Simulation summary

crystal; space group; case; experiment; theory; result
Ba2ScBiSn2O9; Cmmm; -; -; HSE06+BSE; "binding energy of the first direct exciton 0.383 eV; spectral position of the lowest-energy bright exciton 3.190 eV; reflectance at 589 nm 16.82 %; RI at 589 nm 2.391"
rutile MgF2; P42/mnm; +3% biaxial strain in the (110) plane; unstrained MgF2 (tetragonal, P42/mnm): refractive index 1.38 (anisotropic); G0W0+BSE; "binding energy of the first direct exciton 1.657 eV; spectral position of the lowest-energy bright exciton 9.654 eV; refractive index n at 589 nm with electron-hole interaction 1.380"
BaMgNH; P63mc; -; -; HSE06+BSE; "binding energy of the first direct exciton 0.463 eV; spectral position of the lowest-energy bright exciton 2.603 eV; absorption edge at α = 10 μm⁻¹ 2.506 eV"
C5H10N2Se2; C2/c; -; -; HSE06+BSE; binding energy of the first direct exciton 1.503 eV